DFT results

single gas-phase pair of neutral He and B atoms, lowest electronic state found, unrestricted calculation | scalar-relativistic r²SCAN | expectation value of S² (1.2 Å apart): 0.77 | expectation value of S² (1.3 Å apart): 0.77 | expectation value of S² (1.4 Å apart): 0.77 | expectation value of S² (1.5 Å apart): 0.76 | expectation value of S² (1.6 Å apart): 0.76 | expectation value of S² (1.8 Å apart): 0.76
reaction Ru(tmm)* → Ru* + tmm* on Ru(10-15), tmm: trimethylenemethane | optB88-vdW//rev-vdW-DF2 (remark: the same calculation in rev-vdW-DF2 missed its lab check; the saddle is mainly another motion than the bond's breaking) | activation barrier from the adsorbed reactant: 0.40 eV
bare Rh(111), C atom (in CO; bonded to O, and to 3 Rh of the surface; one of 2 alike) of reacted dicobalt hexacarbonyl tert-butylacetylene (split into C10H10Co2O4 (on Rh) and 2 × CO (on Rh)), coverage 1.01 per nm² | r²SCAN on r²SCAN+rVV10 geometries (remark: other products may be lower) | Bader charge of C (ground state): 0.80 e | Bader charge of C (with the core hole, counting its charge): 0.09 e | adsorbate's gain of Bader electrons with the core hole (which overstates the charge transfer): 1.18
splitting of surface-bound PO into adsorbed oxygen and phosphorus atoms on Co(0001) | RPBE//rev-vdW-DF2 (remark: not checked against measurements) | reaction energy (each species adsorbed separately): 0.00 eV
amorphous InGaZnO4 (cooled at 270 K/ps), O atom (bonded to 2 In and 2 Zn; 3.56 Å from the defect) at interstitial H (charge +1; as a hydroxyl; nearest metals Zn at 2.4 Å, Zn at 2.5 Å, Zn at 2.6 Å, Ga at 2.6 Å and In at 2.6 Å) | LAK on r²SCAN geometries (remark: such values missed their lab check; a learned potential made the glass) | quadrupole coupling C_Q of ¹⁷O: 1.85 MHz
gas-phase dissociation Mo(NtBu)2(NH2) → Mo(NtBu)(NH2) + NtBu | B2GP-PLYP-D3(BJ)//ωB97X-D3(BJ) (remark: not checked against measurements) | bond dissociation energy at 0 K: 5.21 eV
wet-chemical scission of the organosilicate low-k model compound SiF3–CH3 at its Si–C bond by F⁻ plus NH4⁺ in aqueous medium, explicit solvation by 3 extra waters, 1 molar etchant in preassociated form, associative channel | ωB97M-V/SMD//B3LYP-D4 (remark: this method missed its lab check; the change with temperature is unreliable) | Gibbs energy barrier at 80 °C (largest rise from the reactants or any minimum reached first): 132.1 kJ/mol | log10 of the Eyring rate per bond in s⁻¹ (80 °C, 1 mol/L of preassociated etchant): -6.7
CH2NCH2 on Ni-terminated delta-Ni2Si(100) (axes b < a < c) | rev-vdW-DF2 | net Bader charge on the adsorbate: -0.35 e | work function change on adsorption (one adsorbate per 1.05 nm²): -0.34 eV | highest harmonic wavenumber of the adsorbate: 3033 cm-1